Calculated properties

amorphous InGaO_x (In/Ga = 1/2), In atom (bonded to 6 O; 3.37 Å from the defect) at interstitial H (charge -1; as H on metal; nearest metals Ga at 1.8 Å, In at 2.0 Å, In at 2.7 Å, Ga at 3.2 Å and In at 3.4 Å) / HSE06 on r2SCAN geometries (remark: such values missed their lab check, which had only other elements; a learned potential made the glass; usually not the lowest form at this charge) / quadrupole coupling C_Q of ¹¹⁵In -153 MHz
the reaction Ir(cyclo[C(CHCH3)CHCHCHCH])(cod)* → Ir(cod)* + cyclo[C(CHCH3)CHCHCHCH]* on Ir(211), cod: 1,5-cyclooctadiene / harmonic transition-state theory on RPBE//rev-vdW-DF2 / log10 of the backward rate constant in s⁻¹ (300 °C, per site at unit coverages) -5.6
amorphous In-Ga-Zn oxide (In:Ga:Zn = 10:1:1), In atom (bonded to 6 O; 3.81 Å from the defect) at interstitial H (charge -1; as H on metal; nearest metals Zn at 1.8 Å, In at 1.9 Å, In at 2.9 Å, In at 3.3 Å and In at 3.4 Å) / DFT (r2SCAN) (remark: such values missed their lab check, which had only other elements; a learned potential made the glass; the structure isn't a minimum in HSE06; usually not the lowest form at this charge) / quadrupole coupling C_Q of ¹¹⁵In 229 MHz / field-gradient asymmetry η 0.88
amorphous InZnO_x (In/Zn = 1/5), Zn atom (bonded to 4 O; 2.90 Å from the defect) at interstitial H (charge +1; as a hydroxyl; nearest metals Zn at 2.3 Å, Zn at 2.4 Å, In at 2.5 Å, In at 2.7 Å and Zn at 2.9 Å) / LAK on r2SCAN geometries (remark: such values missed their lab check; a learned potential made the glass) / quadrupole coupling C_Q of ⁶⁷Zn -20.6 MHz
monoclinic zirconium(IV) oxide [P21/c, no. 14], aluminum-yttrium pair (Al_Zr–Y_Zr), charge -1, spin 1/2, about C1 symmetry, nucleus: Al with 6 O at 1.86 to 2.12 Å, part of the defect, 1.89 Å from the atom with the most spin / DD-PBE0 on HSE06 geometries (remark: this charge is never the stable one; the isotropic part lacks core polarization) / isotropic ²⁷Al hyperfine coupling a -13.3 MHz / axial ²⁷Al hyperfine coupling b (A∥ = a + 2b) 0.84 MHz
the reaction Ni(iPr-dad)2* → Ni(CH3CH(CH3)NCHCHNC(CH3)CH3)(iPr-dad)* + H* on Ni/Si-terminated NiSi(111) precovered with 3.9 CH3 per nm², 1.54 nm² cell, iPr-dad: 1,4-diisopropyl-1,4-diazabutadiene / r2SCAN+rVV10//rev-vdW-DF2 (remark: the same calculation in rev-vdW-DF2 missed its lab check on clean surfaces' barriers) / activation barrier from the adsorbed reactant 0.21 eV
Si(100)-(2×1), with one F on each dimer atom, reacted CF2 (inserted into a surface Si-Si bond), coverage 0.85 per nm² / r2SCAN on r2SCAN+rVV10 geometries (remark: other products may be lower) / shift of the vacuum level by the adsorbate (relative to the adsorbate-free surface) 0.15 eV
ZrSiO4 [I41/amd], F on O's site next to P on Si's site, charge +1, spin 1/2, about Cs symmetry, nucleus: Zr with 7 O at 2.11 to 2.27 Å and 1 F at 2.23 Å, 3.53 Å from the atom with the most spin / PBEsol on HSE06 geometries (remark: this charge is never the stable one) / quadrupole coupling eQVzz/h of ⁹¹Zr -25.6 MHz / net spin on the atom (in its Voronoi cell) 0.018 electrons
β-Ga2O3 [C2/m], Fe on Ga's site next to Hf on Ga's site, charge +1, spin 5/2, on the Ga site with 6 O at a mean 2.00 Å and the Ga site with 6 O at a mean 2.00 Å, about C1 symmetry / r2SCAN on HSE06 geometries / net spin on all the Fe atoms 4.19 electrons / net spin on all the Ga atoms 0.04 electrons / net spin on all the Hf atoms 0.00 electrons / net spin on all the O atoms 0.76 electrons
amorphous GaZnO_x (Ga/Zn = 2/1), O atom (bonded to 2 Ga and 1 Zn; 3.97 Å from the defect) at interstitial H (charge -1; as H on metal; nearest metals Ga at 1.5 Å, Ga at 2.6 Å, Ga at 2.8 Å, Ga at 3.1 Å and Zn at 3.1 Å) / LAK on r2SCAN geometries (remark: such values missed their lab check; a learned potential made the glass; usually not the lowest form at this charge; includes a lasting rearrangement of the glass) / quadrupole coupling C_Q of ¹⁷O 5.24 MHz
Mo(110) (clean surface), surface Mo atom (bonded to 2 H and 10 Mo, and to 2 C of the adsorbate; level with the adsorbate-free surface's top heavy atom) beside reacted SiH3(NEt2) (split into C4H11NSi (on Mo) and 2 × H (on Mo)), at a coverage of 0.89/nm² / RPBE ΔSCF on r2SCAN+rVV10 geometries (remark: its lab check passed, but had no case like this; other products may be lower) / core-level Mo 3d5/2 binding energy (from the Fermi level, calibrated to one measured line) 227.91 eV / core-level Mo 3d5/2 binding-energy shift (relative to the substrate's own line) 0.02 eV
amorphous Ti45Si30N25, melt-quenched / DFT (PBEsol) (remark: a learned potential made the glass) / density of states at the Fermi level 0.49 states/(eV atom)
CuCl(110) surface, reaction Cu* + Cl* + DME(g) → Cu vacancy + CuCl(DME)(g) (DME = 1,2-dimethoxyethane) at a top Cu atom (originally bonded to 3 Cl), 1.60 nm^2 surface supercell / r2SCAN+rVV10 (remark: not checked against measurements; the whole slab distorted, so it may not be the real surface) / overall reaction energy per atom removed 1.32 eV
elementary step W(C6H6)2* + * → W(C6H6)* + C6H6* on W(110) / harmonic transition-state theory on rev-vdW-DF2 (remark: this method missed its lab check on barriers; an adsorbate's ring lies on the surface, and has nearly left its metal; the path may rise further; only an estimate, as no saddle converged) / log10 of the backward rate constant in s⁻¹ (300 °C, per site at unit coverages) -33.2
amorphous InZnO_x (In/Zn = 2/1), In atom (bonded to 5 O; to 6 O without the defect; 2.62 Å from the defect) at an O vacancy holding two H (charge +2; as one H on metal and a hydroxyl; the missing O was bonded to 4 In; nearest metals In at 1.9 Å, In at 2.0 Å, In at 2.4 Å, In at 2.6 Å and In at 3.3 Å) / HSE06 on r2SCAN geometries (remark: such values missed their lab check, which had only other elements; a learned potential made the glass; includes a lasting rearrangement of the glass; the sign means little, as η is near 1) / quadrupole coupling C_Q of ¹¹⁵In 188 MHz
Sr,W-codoped polar orthorhombic Hf0.5Zr0.5O2 (Pca2₁) with 6.25% Sr and 6.25% W on the cation sites, stress-free, one Hf14Zr14Sr2W2O64 SQS, monodomain, 1 = long axis, 3 = polarization direction with fluorite as the nonpolar reference / r2SCAN+rVV10 (remark: not checked against measurements) / elastic constant C44 83 GPa / elastic constant C55 79 GPa / elastic constant C66 115 GPa
the reaction Si3H8* → SiH3SiH2* + SiH3* on Si-terminated HfSi(210) (axes b < c < a) / harmonic transition-state theory on rev-vdW-DF2 (remark: this method missed its lab check on barriers; an adsorbate has partly split) / log10 of the forward rate constant in s⁻¹ (200 °C) 11.8 / log10 of the forward rate constant in s⁻¹ (300 °C) 11.9 / log10 of the forward rate constant in s⁻¹ (400 °C) 12.0 / log10 of the backward rate constant in s⁻¹ (300 °C, per site at unit coverages) 7.6
product complex of the gas-phase ligand exchange Ni(CH2CHCH2)Cp + SiCl(CH3)3 → NiCpCl + Si(CH2CHCH2)(CH3)3, singlet state / PBE0-D3(BJ)//ωB97X-D3(BJ) (remark: not checked against measurements) / enthalpy at 298 K relative to the separated reactants 8.7 kJ/mol
Ga-O bond breaking by acid hydrolysis (H3O⁺, aqueous) in the Ga(OH)F(H2O)-OGa(OH)2(H2O) cluster model of Ga2O3, 3 additional explicit water molecules, 1 M etchant, hydrolysis / ωB97M-V/SMD//B3LYP-D4 (remark: this method missed its lab check; includes the metal's uptake of water; the metal may hold too few waters; forms with a further bridge, which can be much lower, were left out) / Gibbs energy of the reactant complex relative to the separated reactants (25 °C) -38.5 kJ/mol / Gibbs energy of the transition state relative to the separated reactants (Ga-O breaks, 25 °C) 16.1 kJ/mol / Gibbs energy of the product complex relative to the separated reactants (25 °C) -25.7 kJ/mol
atomic H adsorbed on Si-terminated C54-TiSi2(111) precovered with 13.9 H per nm², cell cross-section 1.36 nm^2 / rev-vdW-DF2 (remark: this method missed its lab check on clean surfaces; the surface itself rearranges; may include a further rebuilding of the surface) / formation energy (against H2(g)) -0.18 eV / change in adsorption energy from the clean surface (positive if weaker) 0.08 eV
indium monophosphide (InP), beryllium diffusing interstitially, path: the lowest for long-range travel, charge +2 / DFT (r2SCAN) (remark: a rival form or path lies close; this method missed its lab check) / migration volume (positive if pressure raises the barrier) -1.7 Å³ / slope of the migration barrier with tensile biaxial strain in the (001) plane (minimum over orientations) 5 meV/% / slope of the migration barrier with tensile biaxial strain in the (001) plane (maximum over orientations) 11 meV/% / slope of the migration barrier with tensile strain under uniaxial stress along [110] (minimum over orientations) -24 meV/% / slope of the migration barrier with tensile strain under uniaxial stress along [110] (maximum over orientations) 35 meV/%
rhombohedral YOF [R-3m], N on O's site / G0W0@r2SCAN + r2SCAN relaxation energies (remark: a charge may not be stable; an unsure finite-size correction; the carriers may be the host's own; the host's gap may be too narrow; not converged with the cell's size; not checked against measurements) / transition level above valence band (+5/+4) 0.36 eV
ZrO2 in the tetragonal P42/nmc structure with Na replacing 6.25% of the cations, charge-balanced by vacancies on 4.69% of the O sites, fully relaxed Zr30Na2O61 supercell, one special quasi-random structure / r2SCAN+rVV10 / effective coordination number of Na 5.4 / mean bond length of Na 2.316 Å / effective coordination number of Zr 6.7 / mean bond length of Zr 2.153 Å / effective coordination number of O 3.5 / mean bond length of O 2.158 Å
gallium monophosphide (GaP), lithium replacing gallium, charge -1, spin 1/2, about C3v symmetry, nucleus: P with 3 Ga at 2.31 to 2.33 Å and 1 Li at 2.33 Å, 3.94 Å from the atom with the most spin, mean of 3 alike / PBEsol on HSE06 geometries (remark: the isotropic part lacks core polarization; in a test radical the isotropic part was over 25% off the all-electron value) / isotropic ³¹P hyperfine coupling a 16.5 MHz / axial ³¹P hyperfine coupling b (A∥ = a + 2b) 12.3 MHz